formula & space group & system & theory & EA [eV] \\
\hline
ScBiO$_4$ & P2/c & (001) slab, 5.3 Å film & DFT (PBEsol) & 6.30 \\